First-principles data

| compound | symmetry | case | method | remark | surface energy [J/m^2] |
|---|---|---|---|---|---|
| Mn2ReGeC | P4/mmm | (001) face | r²SCAN | perhaps lowered by a distortion | 1.6 |
| BaLi2Ge | Pmmn | (012) face | r²SCAN | perhaps lowered by a distortion | 0.6 |
| AlCo4Fe2Ge | R-3m | (01-18) face | r²SCAN | - | 2.3 |
| Sn5In3Li3 | R3m | (10-17) face | r2SCAN+rVV10 | - | 0.6 |
| SbC2N2F5 | Cmcm | (011) surface | r2SCAN+rVV10 | - | 0.2 |
| ScCr2W2O3F9 | R32 | (0001) surface | r2SCAN+U | - | 0.9 |
| Mn2YLaAs2Te2 | Pmm2 | (101) face | r2SCAN+rVV10 | - | 0.9 |
| CuFe2O2F4 | P42/mnm | (102) surface | r2SCAN+rVV10 | - | 1.0 |
| Co2Be | I4/mcm | (321) surface | PBEsol | - | 3.0 |
| Zr2MgYSrN5 | P3m1 | (01-13) face | r²SCAN | may be polar | 1.1 |
| MoMnC | P4/mmm | (110) surface | r²SCAN | - | 1.6 |
| Hg3BiSe4I | P63mc | (11-23) face | r²SCAN | - | 0.2 |